Simulation summary

Within PET-MAD-S 1.6 (machine-learned potential), hexagonal GaP is found to have an energy relative to the R-3m structure of -123.0 meV/atom.